With rev-vdW-DF2, we obtain for PtHf2Zr2Se10 (P3m1) (-1.5% uniaxial strain along [11-20]) an energy relative to the unstrained cell of 1.962 meV/atom and a uniaxial stress, positive in tension of -1.703 GPa.
With GFN1-xTB (tight binding), we obtain for laitakarite (Bi4Se3) (R-3m) (+2% biaxial strain in the (10-10) plane, other dimensions held) an energy relative to the unstrained cell of 10.71 meV/atom and a mean in-plane stress, positive in tension of 2.821 GPa.
Calculations on PdSe2 (Pa-3) (+1.8% shear strain between [110] and [001]) with mBEEF yield an energy relative to the unstrained cell of 0.590 meV/atom and a shear stress of 0.521 GPa.
Calculations on Ga4AgNi (P4/mmm) (-2% uniaxial strain along [001]) with DFT (PBEsol) (remark: doubtful) yield an energy relative to the unstrained cell of 0.919 meV/atom.
With LAK, we obtain for CsCl-type AlPd (+1.6% biaxial strain in the (001) plane) (remark: doubtful: the k-mesh, or the interpolation on it, may be too coarse) an energy relative to the unstrained cell of 1.492 meV/atom and a mean in-plane stress, positive in tension of 1.612 GPa.
Calculations on Pt2TiS5Se (P3m1) (+2% biaxial strain in the (0001) plane) with r2SCAN+D3(BJ) yield an energy relative to the unstrained cell of 9.281 meV/atom and a mean in-plane stress, positive in tension of 3.857 GPa.
With CHGNet 0.3.0 (machine-learned potential), we obtain for VBaAs2O8 (C2/m) (+0.5% biaxial strain in the (001) plane) an energy relative to the unstrained cell of 0.196 meV/atom and a mean in-plane stress, positive in tension of 0.425 GPa.
With DFT (r2SCAN), we obtain for NaUO4 (R-3m) (+3.6% biaxial strain in the (0001) plane) (remark: doubtful: two programs disagree under PBEsol) an energy relative to the unstrained cell of 28.02 meV/atom.
Calculations on CuPtNi2Al2 (Amm2) (+1.6% uniaxial strain along [001], other dimensions held) with PET-OMat-S (machine-learned potential) yield an energy relative to the unstrained cell of 2.079 meV/atom and a uniaxial stress, positive in tension of 3.247 GPa.
Calculations on rock-salt ScN (+0.5% biaxial strain in the (001) plane) with DFT (r2SCAN) yield an energy relative to the unstrained cell of 0.705 meV/atom and a mean in-plane stress, positive in tension of 2.275 GPa.
Calculations on Pb6CdSTe6 (R3m) (+1% biaxial strain in the (0001) plane) with PET-MAD-S 1.6 (machine-learned potential) yield an energy relative to the unstrained cell of 1.226 meV/atom and a mean in-plane stress, positive in tension of 0.578 GPa.
With SCAN+rVV10, we obtain for Ag2SiTe3 (Imm2) (+0.75% uniaxial strain along [100]) an energy relative to the unstrained cell of 0.184 meV/atom and a uniaxial stress, positive in tension of 0.283 GPa.
Calculations on A15 IrV3 (-1.2% biaxial strain in the (110) plane) with DFT (PBEsol) yield an energy relative to the unstrained cell of 5.682 meV/atom and a mean in-plane stress, positive in tension of -5.624 GPa.
With MACE-MPA-0 (machine-learned potential), we obtain for Au3Ag3O4 (R-3m) (+1.2% uniaxial strain along [0001]) an energy relative to the unstrained cell of 0.358 meV/atom and a uniaxial stress, positive in tension of 0.542 GPa.
Calculations on RuTiSi (Pnma) (-1% uniaxial strain along [010]) with DFT (r2SCAN) yield an energy relative to the unstrained cell of 0.697 meV/atom and a uniaxial stress, positive in tension of -1.452 GPa.
Calculations on Ta3N5 (Cmcm) (+4.5% shear strain between [001] and [010]) with DFT (PBEsol) yield an energy relative to the unstrained cell of 9.870 meV/atom and a shear stress of 5.512 GPa.
Calculations on PtN2 (Pa-3) (+1.6% biaxial strain in the (001) plane, other dimensions held) with PET-MAD-S 1.6 (machine-learned potential) yield an energy relative to the unstrained cell of 10.82 meV/atom and a mean in-plane stress, positive in tension of 11.15 GPa.
With DFT (r2SCAN), we obtain for TaLaBa2O6 (P2_1/c) (+6.75% shear strain between [001] and [010]) an energy relative to the unstrained cell of 9.006 meV/atom and a shear stress of 3.027 GPa.
With rev-vdW-DF2, we obtain for alpha-As2Te3 (C2/m) (-2.4% biaxial strain in the (100) plane, other dimensions held) an energy relative to the unstrained cell of 10.96 meV/atom and a mean in-plane stress, positive in tension of -2.670 GPa.
With BEEF-vdW, we obtain for Bi2CN2O2 (P-3m1) (+2.4% biaxial strain in the (10-10) plane, other dimensions held) an energy relative to the unstrained cell of 11.12 meV/atom and a mean in-plane stress, positive in tension of 4.601 GPa.
Calculations on Hf6RhPb2 (P-62m) (+1% uniaxial strain along [0001]) with DFT (PBEsol) (remark: doubtful) yield an energy relative to the unstrained cell of 0.680 meV/atom.
With MACE-MPA-0+D3(BJ) (machine-learned potential), we obtain for zircon-type VGdO4 (-2.4% uniaxial strain along [001], other dimensions held) an energy relative to the unstrained cell of 7.963 meV/atom and a uniaxial stress, positive in tension of -7.671 GPa.
With r2SCAN+D3(BJ)-ATM, we obtain for Sr4Te3 (R-3m) (-2.4% uniaxial strain along [1-100], other dimensions held) an energy relative to the unstrained cell of 3.538 meV/atom and a uniaxial stress, positive in tension of -1.179 GPa.
Calculations on Zn7S3Se4 (Imm2) (+0.5% biaxial strain in the (001) plane) with MACE-MPA-0+D3(BJ) (machine-learned potential) yield an energy relative to the unstrained cell of 0.234 meV/atom and a mean in-plane stress, positive in tension of 0.345 GPa.
Calculations on LiCo2Zr2 (Immm) (-1% uniaxial strain along [010]) with DFT (r2SCAN) yield an energy relative to the unstrained cell of 0.738 meV/atom and a uniaxial stress, positive in tension of -1.373 GPa.
With PET-OMat-S (machine-learned potential), we obtain for PdNiCo10Mn8 (I4/mmm) (-2.4% biaxial strain in the (001) plane) an energy relative to the unstrained cell of 9.800 meV/atom and a mean in-plane stress, positive in tension of -5.538 GPa.
With DFT (PBEsol), we obtain for Ba2AgSbO6 (I4/m) (-1.2% uniaxial strain along [001]) an energy relative to the unstrained cell of 0.492 meV/atom and a uniaxial stress, positive in tension of -0.909 GPa.
With MACE-MPA-0+D3(BJ) (machine-learned potential), we obtain for Bi3SbSeTe5 (Pm) (-0.5% biaxial strain in the (001) plane) an energy relative to the unstrained cell of 0.276 meV/atom and a mean in-plane stress, positive in tension of -0.275 GPa.
With DFT (PBEsol), we obtain for CuMgRbTe2 (I-4m2) (+3% uniaxial strain along [110]) an energy relative to the unstrained cell of 1.957 meV/atom and a uniaxial stress, positive in tension of 0.734 GPa.
With DFT (PBEsol), we obtain for Mn2VZrHf2Si4 (Cm) (+1.6% uniaxial strain along [010]) an energy relative to the unstrained cell of 1.838 meV/atom and a uniaxial stress, positive in tension of 2.450 GPa.
With DFT (PBEsol), we obtain for cinnabar-type CdTe (+4.5% shear strain between [11-20] and [1-100]) an energy relative to the unstrained cell of 3.387 meV/atom and a shear stress of 0.802 GPa.
Calculations on AlAg2NaCl6 (R3) (+2.4% biaxial strain in the (10-10) plane, other dimensions held) with PET-MAD-S 1.6 (machine-learned potential) yield an energy relative to the unstrained cell of 5.172 meV/atom and a mean in-plane stress, positive in tension of 1.459 GPa.